Simulation summary

We ran r2SCAN on As on the Al site in alpha-aluminum oxide (charge +2) (remark: such values missed their lab check, which had only other elements) and found that its initial-state Al 2p core-level shift ΔEB with respect to the perfect crystal for the atom at 2.7 Å from the defect centre is 1.10 eV, its initial-state Al 2p core-level binding-energy shift relative to the perfect crystal, averaged over 3 atoms 2.9 Å from the defect center is 0.91 eV and its initial-state Al 2p core-level binding-energy shift relative to the perfect crystal, averaged over 2 atoms 3.3 Å from the defect center is 0.81 eV.